Computed values

DFT-PBEsol run on Pb3S2Se in P4/mmm, lead-site aluminum (AlPb) (next to 5 S and 1 Se), substituted fraction x = 1/12 finished: computed maximum gap around the Fermi energy = 0.315 eV, computed E_LUMO − E_HOMO = 0.000 eV
DFT-PBEsol run on ordered Ba0.75Ca0.25 in C2/m, calcium-site hafnium (HfCa), substituted fraction x = 1/8 finished: substitution energy E_sub = 2.4 eV